formula & system & method & remark & result \\
\hline
reaction Ru(EtCp)(dmpd)* → Ru(cyclo[C(CHCH3)CHCHCHCH])(dmpd)* + H* on Ru(0001) precovered with 7.5 CO per nm² & 1.59 nm² cell, dmpd: 2,4-dimethylpentadienyl & harmonic transition-state theory on optB88-vdW//rev-vdW-DF2 & the same calculation in rev-vdW-DF2 missed its lab check on clean surfaces' barriers; may be too fast, as any rise to the separated fragments isn't counted & log10 of the forward rate constant in s⁻¹ (200 °C) 9.3; log10 of the forward rate constant in s⁻¹ (300 °C) 10.0; log10 of the forward rate constant in s⁻¹ (400 °C) 10.6 \\
the reaction CCCHC(CF)O* → CCCHC(C)O* + F* on Al/Cu-terminated θ-CuAl2(101) & - & harmonic transition-state theory on optB88-vdW//rev-vdW-DF2 & the same calculation in rev-vdW-DF2 missed its lab check on barriers; the surface itself rearranges & log10 of the forward rate constant in s⁻¹ (200 °C) 6.2; log10 of the forward rate constant in s⁻¹ (300 °C) 7.3; log10 of the forward rate constant in s⁻¹ (400 °C) 8.0; log10 of the backward rate constant in s⁻¹ (300 °C, per site at unit coverages) -11.5 \\
dissociation of adsorbed POF₃ into adsorbed PF₃ and O on Rh(100) & - & harmonic transition-state theory on rev-vdW-DF2 & this method missed its lab check on barriers & log10 of the forward rate constant in s⁻¹ (200 °C) 11.4; log10 of the forward rate constant in s⁻¹ (300 °C) 11.7; log10 of the forward rate constant in s⁻¹ (400 °C) 11.9; log10 of the backward rate constant in s⁻¹ (300 °C, per site at unit coverages) 6.7; log10 of the reaction probability per collision from the gas (300 °C) 0.0 \\
splitting of Mo(C₆H₆)₂* into co-products Mo(C₆H₆)* and C₆H₆* on the (111) face of molybdenum & - & harmonic transition-state theory on rev-vdW-DF2 & this method missed its lab check on barriers; the path may rise further; only an estimate, as no saddle converged & log10 of the forward rate constant in s⁻¹ (200 °C) -3.0; log10 of the forward rate constant in s⁻¹ (300 °C) -0.2; log10 of the forward rate constant in s⁻¹ (400 °C) 1.8; log10 of the backward rate constant in s⁻¹ (300 °C, per site at unit coverages) -37.2; log10 of the reaction probability per collision from the gas (300 °C) -4.0 \\
dissociation of adsorbed CH₂CO into adsorbed CH₂C and O on Ir(100) & - & harmonic transition-state theory on rev-vdW-DF2 & this method missed its lab check on barriers & log10 of the forward rate constant in s⁻¹ (200 °C) 4.8; log10 of the forward rate constant in s⁻¹ (300 °C) 6.3; log10 of the forward rate constant in s⁻¹ (400 °C) 7.3; log10 of the backward rate constant in s⁻¹ (300 °C, per site at unit coverages) 6.8; log10 of the reaction probability per collision from the gas (300 °C) 0.0 \\
Hf(CH₃)₂_ad + H_ad → Hf(CH₃)_ad + CH₄_ad on HfSi(210) (Si-terminated, b < c < a) & - & harmonic transition-state theory on optB88-vdW//rev-vdW-DF2 & the same calculation in rev-vdW-DF2 missed its lab check on barriers; the saddle is only one stage's, and another may be higher; a lower minimum lies just before the saddle; DFT didn't follow the whole path & log10 of the forward rate constant in s⁻¹ (200 °C, per site at unit coverages) 2.1; log10 of the forward rate constant in s⁻¹ (300 °C, per site at unit coverages) 4.0; log10 of the forward rate constant in s⁻¹ (400 °C, per site at unit coverages) 5.3 \\
Rh(CH₂CHCH₂)(CO)₂* → Rh(CO)₂* + CH₂CHCH₂* on CH₃-precovered (5.9 nm⁻²) Al/Rh-terminated RhAl(110) & 1.01 nm² cell & harmonic transition-state theory on rev-vdW-DF2 & this method missed its lab check on clean surfaces' barriers; the barrier may be too high, as the path starts above the reactants' lowest state; the layer rearranges into a higher form than its reference, and a lower one may exist; the saddle is mainly another motion than the bond's breaking; may be too fast, as any rise to the separated fragments isn't counted & log10 of the forward rate constant in s⁻¹ (200 °C) -6.3; log10 of the forward rate constant in s⁻¹ (300 °C) -2.9; log10 of the forward rate constant in s⁻¹ (400 °C) -0.5; log10 of the reaction probability per collision from the gas (300 °C, if the layer doesn't block it) -4.3 \\
the reaction TiF4* + SiI3* → TiF3* + SiFI3* on Si-terminated C49-TiSi2(021) (axes a < c < b) & - & harmonic transition-state theory on r²SCAN+rVV10//rev-vdW-DF2 & the same calculation in rev-vdW-DF2 missed its lab check on barriers; the surface itself rearranges; an adsorbate has partly split; further bonds break past the saddle & log10 of the forward rate constant in s⁻¹ (200 °C, per site at unit coverages) 7.2; log10 of the forward rate constant in s⁻¹ (300 °C, per site at unit coverages) 8.2; log10 of the forward rate constant in s⁻¹ (400 °C, per site at unit coverages) 8.8 \\
SiHCl₃* → SiHCl₂* + Cl* on CoSi₂(111), Si-terminated, 3.4 acac nm⁻² precoverage & 1.49 nm² cell, acac: acetylacetonate & harmonic transition-state theory on rev-vdW-DF2 & this method missed its lab check on clean surfaces' barriers; the layer rearranges into a lower form than its reference; the layer has a lower arrangement that the search missed; the barrier may be too high, as the path starts above the reactants' lowest state; counts from the reactant's rearranged layer; the top may be too high, as its layer is in a higher form than the reactant's; the barrier may be too low, as DFT didn't follow the whole path & log10 of the forward rate constant in s⁻¹ (200 °C) -6.8; log10 of the forward rate constant in s⁻¹ (300 °C) -3.3; log10 of the forward rate constant in s⁻¹ (400 °C) -0.9 \\
SiBr₂I_ads → SiBr₂_ads + I_ads on silicon-terminated Mo₅Si₃(110) & - & harmonic transition-state theory on RPBE//rev-vdW-DF2 & further bonds break past the saddle & log10 of the forward rate constant in s⁻¹ (200 °C) 11.4; log10 of the forward rate constant in s⁻¹ (300 °C) 11.6; log10 of the forward rate constant in s⁻¹ (400 °C) 11.8; log10 of the backward rate constant in s⁻¹ (300 °C, per site at unit coverages) -1.2 \\
reaction ZrCp2Cl2* + Al(N(CH3)2)2* → ZrCp2Cl* + Al(N(CH3)2)2Cl* on Al-terminated D023-ZrAl3(110) & - & harmonic transition-state theory on rev-vdW-DF2 & this method missed its lab check on barriers & log10 of the forward rate constant in s⁻¹ (200 °C, per site at unit coverages) 5.7; log10 of the forward rate constant in s⁻¹ (300 °C, per site at unit coverages) 6.7; log10 of the forward rate constant in s⁻¹ (400 °C, per site at unit coverages) 7.4; log10 of the backward rate constant in s⁻¹ (300 °C, per site at unit coverages) 2.2 \\
the reaction Ni(Me-amd)2* → Ni(Me-amd)* + Me-amd* on Al-terminated Ni2Al3(10-11) & Me-amd: N,N'-dimethylacetamidinate & harmonic transition-state theory on RPBE//rev-vdW-DF2 & no saddle, as the path falls straight to the products & log10 of the forward rate constant in s⁻¹ (200 °C) 11.7; log10 of the forward rate constant in s⁻¹ (300 °C) 11.8; log10 of the forward rate constant in s⁻¹ (400 °C) 12.0; log10 of the backward rate constant in s⁻¹ (300 °C, per site at unit coverages) -1.6; log10 of the reaction probability per collision from the gas (300 °C) 0.0 \\